Calculated properties

GGA-PBEsol gives MgZr3N in Pmmm (uniaxially strained by -3.6% along [100], zero transverse strain) (remark: without LO-TO splitting) a highest-frequency Γ mode without LO–TO splitting of 616 1/cm.
GGA-PBEsol predicts that NbSi3C4 in Cm has a calculated VBM–CBM gap of 0.00 eV.